First-principles data

According to TASK, gallium on the aluminum site near the interface of a-Al₂O₃ on a-InGaZn₄O₇ (0.9 Å from interface 1 in a-Al₂O₃, coordinated by 4 O) (remark: one site in one model; shallow levels aren't counted) has a most stable charge state over the full EF range of the a-InGaZn₄O₇ bandgap of 0.00 e.
According to HSE06, V_O–2F complex near the interface of a-HfO₂ on a-InGaZn₄O₇ (1.8 Å into the a-HfO₂ from interface 1) (remark: one site in one model; shallow levels aren't counted) has a most stable charge state over the full EF range of the a-InGaZn₄O₇ bandgap of 0.00 e.